Simulation summary

Crystal	Symmetry	Method	Result
SrRh3Al2	P6/mmm	r²SCAN	field gradient Vzz (Sr) 5.20 ×10²¹ V/m²; field gradient's asymmetry (Sr) 0.00; quadrupole coupling size (Sr) 38.3 MHz; highest NQR line (Sr) 6.39 MHz; field gradient Vzz (Rh) 8.08 ×10²¹ V/m²; field gradient's asymmetry (Rh) 0.98
C12H6N2O2S2	P21/c	r2SCAN+rVV10	gap slope with pressure -71.4 meV/GPa; calculated gap slope with log volume 1.08 eV; calculated least direct gap slope with log volume 1.07 eV; hydrostatic bulk modulus 15.1 GPa